{"compound": "FeW(PO4)2", "space_group": "P21/m", "method": "r2SCAN+U", "size of the spin moment per iron atom with spin-orbit interaction included [μ_B]": 3.37, "size of the spin moment per tungsten atom with spin-orbit interaction included [μ_B]": 0.94}
{"compound": "Zr5FeBi2", "space_group": "Pbam", "method": "r²SCAN", "size of the spin moment per iron atom with spin-orbit interaction included [μ_B]": 0.81, "net μ_spin (SOC) [μB per formula unit]": 0.30}
{"compound": "CsAmW2O8", "space_group": "C2/c", "method": "r²SCAN", "size of the spin moment per americium atom with spin-orbit interaction included [μ_B]": 5.26, "net μ_spin (SOC) [μB per formula unit]": 5.84}
{"compound": "CePaSe4", "space_group": "P4/mmm", "method": "r2SCAN+rVV10", "size of the spin moment per cerium atom with spin-orbit interaction included [μ_B]": 0.89, "size of the spin moment per protactinium atom with spin-orbit interaction included [μ_B]": 0.03, "net μ_spin (SOC) [μB per formula unit]": 0.87}